DFT results

Q: What does PBEsol give for the band of the O-H stretch of weakly hydrogen-bonded OH bonded to Si (the highest in wavenumber of 3 such; one mode per cell) at the reacting site after the step O-H* + HfI4 → O-HfI3* + HI on α-cristobalite SiO2(101) with 4.9 single silanols per nm² (1.6 nm² cell) (remark: not checked against measurements; the product may have lower forms)?
A: The integrated IR absorption intensity per cell, polarised along the surface normal is 1.2 km/mol.